DFT results

When the Nb–Sr complex (Nb_Hf–Sr_Hf) in monoclinic hafnium oxide (space group P21/c) (charge -2, spin 1/2, about C1 symmetry, nucleus: Nb with 7 O at 1.93 to 2.32 Å, part of the defect and with the most spin) is calculated with DD-PBE0 on HSE06 geometries (remark: transition-metal guests' couplings missed their lab check; much of the isotropic part may be the PAW potential's error; the PAW potential put a test molecule's isotropic part far off; the orbital term is left out, and may be large), the isotropic HFCC of niobium-93 is -253 MHz.